Simulation summary

## SiH3SiH2SiH2 on Co/Si-terminated CoSi(100) with 8.5 preadsorbed Cl atoms/nm², in-plane cell area 1.17 nm²
optB88-vdW//rev-vdW-DF2 results
remark: the same calculation in rev-vdW-DF2 missed its lab check on clean surfaces; the surface itself rearranges; the layer rearranges into a higher form than its reference, and a lower one may exist
formation energy referenced to gas-phase SiH4 and H2: 0.51 eV

## interstitial H near the interface of amorphous SiO2 on monolayer MoS2, 0.4 Å into the monolayer MoS2 from interface 2, bonded to 1 O at charge +1, bonded to 1 S at charge -1, Fermi level at the VBM of monolayer MoS2, against H2 molecules
r2SCAN+rVV10 results
remark: one site in one model; not checked against measurements
formation energy of the defect with charge q = 0: 1.53 eV

## CHOH adsorbed on Mo(321) with a precoverage of 2.7 CH2CHCH2 nm⁻², in-plane cell area 1.11 nm²
RPBE//rev-vdW-DF2 results
remark: the same calculation in rev-vdW-DF2 missed its lab check on clean surfaces
E_f [CH4(g)/H2O(g)/H2(g) reference]: 2.06 eV
change in adsorbate binding energy from the clean surface (positive = weakened, negative = strengthened): 0.33 eV

## near-interface In_P in the Al2O3/In-terminated InP(001) system, 7.8 Å into the InP from interface 2, the lower cation-terminated (001) face of InP against Al2O3, at a site bonded to 4 In, Fermi level at the VBM of InP, against tetragonal In and black P
r2SCAN results
remark: one site in one model; not checked against measurements
formation energy of the defect with charge q = +2: 2.26 eV
formation energy of the defect with charge q = +1: 2.43 eV
formation energy of the defect with charge q = 0: 2.78 eV
formation energy of the defect with charge q = -1: 3.48 eV
formation energy of the defect with charge q = -2: 4.61 eV

## interstitial H in amorphous In-Ti oxide (In:Ti = 5:1), mean over sites, Fermi level at the conduction band minimum, against ½H2
HSE06 (relaxed in HSE06) results
remark: a learned potential made the glass; not checked against measurements; single trapped electrons weren't searched, and may be lower in hybrids; some of its traps are shallow in r2SCAN, and may ionise in a larger cell
formation energy at charge -1: 0.39 eV

## adsorbed ZnCl on Ru(0001) with preadsorbed Zn at 15.7 atoms/nm², in-plane cell area 1.02 nm²
RPBE//rev-vdW-DF2 results
remark: the same calculation in rev-vdW-DF2 missed its lab check on clean surfaces
energy of formation from Zn(s), HCl(g) and H2(g): -0.76 eV

## interstitial Cu near the interface of amorphous HfO2 on amorphous InGaZn4O7, 1.7 Å into the amorphous InGaZn4O7 from interface 2, bonded to 4 O at charge +3, bonded to 3 O + 2 Zn at charge +1, Fermi level at the VBM of amorphous InGaZn4O7, against fcc Cu
HISS results
remark: one site in one model; includes a wider rearrangement of the stack; the defect moves or rebonds away from this site; its depth differs with its charge; a hybrid's energy for a metal is a doubtful reference; not checked against measurements
formation energy of the defect with charge q = +2: -4.46 eV

## CHCHC adsorbate on delta-Ni2Si(100) indexed with b < a < c, Ni termination, precovered with Si at 15.3 nm⁻², in-plane cell area 1.05 nm²
RPBE//rev-vdW-DF2 results
remark: the same calculation in rev-vdW-DF2 missed its lab check on clean surfaces
formation energy referenced to gas-phase CH4 and H2: 4.55 eV
change in adsorbate binding energy from the clean surface (positive = weakened, negative = strengthened): -0.11 eV